Calculated properties

* Cu4Rh (I4/m): OFR2 volume 12 Å³/atom